* Al3Ga3As2Sb4 (C222, orthorhombic): MVS density of states N(E) averaged over approximately EF ± 0.4 eV 0.317 states/eV per atom
* Ba2Pd4CuSn3 (P-4m2), Sr substituting for Ba, 1 in 8: r2SCAN+SOC density of states N(E) averaged over approximately EF ± 0.4 eV 0.539 states/eV per atom
* PtPd5As (P4/mmm, tetragonal), point defect V_Pd× (11-fold site), 28 atoms per supercell: rev-vdW-DF2 density of states N(E) averaged over approximately EF ± 0.4 eV 0.862 states/eV per atom
* LaAl3Si (I4mm, tetragonal), point defect V_Al× (4-fold site), 25 atoms per supercell: DFT (r2SCAN) density of states N(E) averaged over approximately EF ± 0.4 eV 0.440 states/eV per atom